Computed values

ordered Ge0.75Sn0.25 [P3m1], As(Ge) (next to 1 Ge and 3 Sn), 1-in-27 replacement
functional: PBEsol
substitution energy E_sub: 0.03 eV

Pb2SnS2Te [P3m1], F(S) (next to 6 Pb), 1-in-8 replacement
functional: PET-MAD-S 1.6 (machine-learned potential)
substitution energy E_sub: -1.75 eV

GeSi2N4 [Imma], C(N) (next to 1 Ge and 3 Si), 1-in-16 replacement
functional: PBE
substitution energy E_sub: 3.44 eV

BaSrAl8 [C2/m], Zn substituting for Al (site 3 of 3), 1 in 24
functional: PBEsol
substitution energy E_sub: -0.23 eV

NaLiHg [P-6m2], In(Li), 1-in-12 replacement
functional: TPSS
remark: doubtful: it includes the strain energy of another functional's geometry
substitution energy E_sub: -0.11 eV

ordered WSe0.5Te1.5 [P3m1], I(Te) (site 3 of 3), 1-in-12 replacement
functional: PET-OMat-S (machine-learned potential)
remark: doubtful: it includes the strain energy of another functional's geometry
substitution energy E_sub: 0.90 eV

wurtzite BeTe [P63mc], As(Te), 1-in-18 replacement
functional: PET-OMAD-S (machine-learned potential)
substitution energy E_sub: 0.84 eV

Zn2SSe [P3m1], Cl substituting for Se (site 2 of 2), 1 in 8
functional: LDA
remark: doubtful: it includes the strain energy of another functional's geometry
substitution energy E_sub: 1.11 eV

Mg16ScAl12 [I-43m], In(Mg) (16-fold site), 1-in-16 replacement
functional: LDA
remark: doubtful: it includes the strain energy of another functional's geometry
substitution energy E_sub: 0.05 eV

MoSSe [Cm], As(S) (site 4 of 4), 1-in-8 replacement
functional: PBE+D3(BJ)
substitution energy E_sub: 1.81 eV

CdZnSnO4 [Pmma], Ga(Sn), 1-in-4 replacement
functional: PET-OMat-S (machine-learned potential)
substitution energy E_sub: 1.25 eV

Li6CoCl8 [I4/mmm], Ni substituting for Li, 1 in 12
functional: PBE
substitution energy E_sub: 3.82 eV

InTe [P63/mmc], Cd(In), -1.2% (0001) epitaxial strain, dopant fraction 1/16
functional: vdW-DF-cx
remark: doubtful: it includes the strain energy of another functional's geometry
substitution energy E_sub: 0.38 eV

GaAl5Sb6 [Pm], Sn(Al) (site 2 of 5), 1-in-10 replacement
functional: PBEsol
remark: doubtful
substitution energy E_sub: 0.84 eV

Ga2NP [R3m], C substituting for P, 1 in 7
functional: PBE
remark: doubtful: it includes the strain energy of another functional's geometry
substitution energy E_sub: 1.35 eV

delafossite CuInO2 [R-3m], Mg(Cu), 1-in-7 replacement
functional: vdW-DF2
remark: doubtful: it includes the strain energy of another functional's geometry
substitution energy E_sub: -2.36 eV

SnSiGe2 [R3m], Ga substituting for Si, 1 in 7
functional: PBE
substitution energy E_sub: -0.29 eV

Cs2FI [P4/mbm], Te(I), 1-in-8 replacement
functional: PBEsol
substitution energy E_sub: 2.40 eV

2H-MoTe2, W(Mo), +2% (0001) epitaxial strain, dopant fraction 1/8
functional: LDA
remark: doubtful: it includes the strain energy of another functional's geometry
substitution energy E_sub: 0.58 eV

gahnite (ZnAl2O4), Mg(Zn), 1-in-4 replacement
functional: PBE
remark: doubtful: it includes the strain energy of another functional's geometry
substitution energy E_sub: -2.55 eV

Si7C [P-43m], N(C), 1-in-4 replacement
functional: PET-MAD-S 1.6 (machine-learned potential)
substitution energy E_sub: -0.22 eV

SiP, As substituting for P (site 3 of 3) in a sheet, 1 in 18
functional: LDA
remark: doubtful: it includes the strain energy of another functional's geometry
substitution energy E_sub: 0.22 eV

Föppl-structure LiO, S(O), 1-in-16 replacement
functional: PBE
substitution energy E_sub: 1.74 eV

TaNb2CN2 [P-6m2], Mo(Nb), 1-in-8 replacement
functional: PBEsol
substitution energy E_sub: 0.40 eV